formula	case	theory	remark	d_min(Ru–Al) [Å]	longest Ru–Al bond [Å]	smallest bond length d(Ru–Ru) [Å]	largest bond length d(Ru–Ru) [Å]	interatomic distance of the Ru-P bond (substrate to adsorbate) [Å]
clean RuAl(110)	surface Ru atom (bonded to 6 Al and 4 Ru, and to P of the adsorbate; 0.1 Å above the adsorbate-free surface's top heavy atom) beside intact adsorbed PCl3, adsorbed at a surface density of 1.00 × 10¹⁴ per cm²	r²SCAN+rVV10	at best metastable, as a reacted form is lower	2.58	2.68	2.97	3.05	2.14